Compound  Space group  Method  Result
Al1 As4 Ga3 In2 P2  P1  DFT-PBEsol  hole mass (harmonic mean over directions) 0.152 m_e; shear modulus (Hill average) 37.43 GPa; Young's modulus (Hill average) 94.97 GPa; highest zone-centre vibration of the computed cell 391.4 cm⁻¹; energy of mixing from Ga5AlP2As4 and In5AlP2As4 in the R3 structure 10.17 meV/atom; Poisson's ratio (Hill average) 0.269
Br2 Cl2 Mg1 Rb2  I4/mmm  DFT-PBEsol  hole mass (harmonic mean over directions) 1.818 m_e; shear modulus (Hill average) 9.78 GPa; Young's modulus (Hill average) 25.36 GPa; elastic constant C11 42.34 GPa; elastic constant C12 13.00 GPa